Task: estimate the HSE result for the Hg_Ge defect in diamond-cubic Ge (at the measured lattice, charge 0, spin 1, about C3v symmetry, nucleus: Hg with 4 Ge at 2.50 to 2.57 Å, part of the defect and with the most spin) (remark: the ground state is unsure; probably depends on the cell's size; sensitive to the k-mesh; rough, as it's sensitive to the k-mesh; the isotropic part lacks core polarization).
Answer: smallest principal ¹⁹⁹Hg hyperfine interaction constant by absolute value -301 MHz, principal ¹⁹⁹Hg hyperfine coupling of middle magnitude -301 MHz and ¹⁹⁹Hg hyperfine tensor eigenvalue of largest absolute value -478 MHz